Calculated properties

According to ωB97X-D3(BJ), the transition state of the gas-phase protolysis Si(CH3)4 + PH3 → CH3Si(CH3)2PH2 + CH4 (singlet path) has a distance between the H and C atoms of the bond being made of 1.29 Å and a Mayer bond order (MBO) of the H–C bond being formed of 0.46. According to ωB97X-D3(BJ), the gas-phase reaction Ru(cyclo[CHCHCHCHN])(EtCp) + Si(NH2)4 → Ru(cyclo[CHCHCHCHN])(NHSi(NH2)3) + EtCpH (second reactant: a molecular model of an amino group; surface modeled: silicon nitride; EtCpH: 1-ethylcyclopentadiene) has a new H–C bond length in the second product of 1.11 Å and a Mayer's bond order for the new hydrogen-carbon bond in the second-listed product of 0.92. According to ωB97X-D3(BJ), the activated complex in the gas-phase protolytic reaction between SiClI$_2$CH$_3$ and HI that yields SiClI$_3$ and CH$_4$ (singlet reaction channel) has a distance between the H and C atoms of the bond being made of 1.26 Å and a Mayer bond order (MBO) of the H–C bond being formed of 0.47. At the ωB97X-D3(BJ) level, the activated complex in the gas-phase protolytic reaction between Al(C$_2$H$_5$)F$_2$ and HF that yields AlF$_3$ and C$_2$H$_6$ (singlet reaction channel) shows a distance between the H and C atoms of the bond being made of 1.61 Å and a Mayer bond order (MBO) of the H–C bond being formed of 0.24.